DFT results

[r2SCAN molecular dynamics] bare Al(111), recoil ejection of Al from the surface, kick along the outward normal to the Al atom, which has 9 Al-Al bonds to the surface and is outermost, 0.83 nm² cell at 0 K, one trajectory after a recoil of 4.55 eV: force pulling the Al back (at 81.32 fs) = 0.98 eV/Å, force pulling the Al back (at 102.86 fs) = 0.71 eV/Å